DFT results

* InGaAs2, recoiling Ga atom, CuAu-ordered zinc blende structure, bonded to 4 As, 144-atom cell at 0 K, kicked along [0.32 -1 -0.62], 23° from pointing at a bonded neighbour, on a line that passes 1.0 Å from the As atom 2.3 Å ahead, one trajectory after a recoil of 24.8 eV: r²SCAN molecular dynamics number of vacant As sites left 0.00, number of vacant Ga sites left 0.00, number of vacant In sites left 1, number of atoms left out of place (interstitial, shifted or on another element's site) 3, number of atoms that took a like atom's site 0.00, final distance of the struck atom from its site 0.3 Å